Simulation summary

| Formula | Case | Functional | Remark | Result |
|---|---|---|---|---|
| fcc Ir(111) / ≈20 Å melt-quenched a-TaN / fcc Ir(111) | selected as lowest-energy of 3 small samples, stacking from the bottom, close-packed rows parallel, aligned leads | DFT-r2SCAN | a learned potential made the glass | mean Bader charge of the interlayer's Ta atoms 1.82 e; mean Bader charge of the interlayer's N atoms -1.67 e |
| fcc Cu(111) / ≈10 Å melt-quenched a-Ta<sub>2</sub>ON / fcc Cu(111) | minimum-energy sample among 3 small ones, layers listed bottom up, close-packed directions aligned, leads in twin orientation | DFT-r2SCAN | a learned potential made the glass | mean Bader charge of the interlayer's Ta atoms 1.67 e; mean Bader charge of the interlayer's N atoms -1.67 e; mean Bader charge of the interlayer's O atoms -1.30 e |
| CsCl-type NiAl(110) / about 5 Å of melt-quenched TaN / CsCl-type NiAl(110) junction | lowest-energy of 3 small samples, layers listed bottom to top, close-packed rows parallel | DFT-r2SCAN | a learned potential made the glass; the film has reacted with the leads | mean Bader charge of the interlayer's Ta atoms 1.71 e; mean Bader charge of the interlayer's N atoms -1.71 e |
| the bcc W(110) / about 10 Å of melt-quenched Ta2N / bcc W(110) junction | the lowest in energy of 3 small samples, listed from the bottom up, close-packed rows parallel | DFT-r2SCAN | a learned potential made the glass; the film is partly ordered | mean Bader charge of the interlayer's Ta atoms 0.85 e; mean Bader charge of the interlayer's N atoms -1.74 e |